Within DFT (r2SCAN), an O atom (bonded to 1 In, 2 Ga and 1 Zn; 3.93 Å from the defect) at an O vacancy holding one H (charge -1; as H on metal; the missing O was bonded to 1 In and 2 Ga; nearest metals Ga at 1.6 Å, In at 2.3 Å, Ga at 2.6 Å, Zn at 3.5 Å and Ga at 3.5 Å) in low-density a-InGaZnO$_{4}$ (ρ = 5.53 g/cm³) (remark: not checked against measurements; a learned potential made the glass; metals trap two of the electrons, and in HSE06 such forms are almost never as stable as charge +1; includes a lasting rearrangement of the glass; without the cell's charged background, about 0.2 eV higher per unit of positive charge; with the core hole its sign may differ) is found to have an O 1s binding energy shift without final-state effects, relative to the O average in the defect-free film of 0.04 eV and an initial-state oxygen 1s core-electron binding energy minus that of the same atom without the defect of -0.36 eV.
Within (RPA+rSE)@PBEsol//r2SCAN+rVV10, the reaction HF(g) → HF(surface, split or whole) on rearranged OH-terminated amorphous SiO$_{2}$ after adsorption of 5.5 HF/nm² (A = 1.45 nm² per surface cell) (remark: not checked against measurements; a rebuilt layer, which a real surface needn't reach; one patch of a glass that a learned potential made) is found to have a mean differential reaction energy over the range from zero to this coverage of -0.87 eV.